First-principles data

Crystal  Symmetry  Theory  Result
Y3Au2Ga3  #63  r2SCAN  electrons per atom (filled shells, Ga 4p) 2.6; band centre from the Fermi level (filled shells, Ga 4p) -2.36 eV
Sc3Se  Pnma  r2SCAN  shear modulus 44.3 GPa; Young's modulus 109 GPa; Poisson ratio 0.23; density 4.06 g/cm³; hydrostatic bulk modulus 66.2 GPa; universal anisotropy index 0.48